Simulation summary

When MgY5Mn3Ni3 [Imm2] (on the lattice of MgSc5Mn3Ni3) is calculated with r²SCAN, the calculated E_g is 0.00 eV.
When MgPt4PdSb [P4/mmm] (biaxially strained by -1.5% in the (001) plane) is calculated with HSE06, the calculated E_g is 0.00 eV.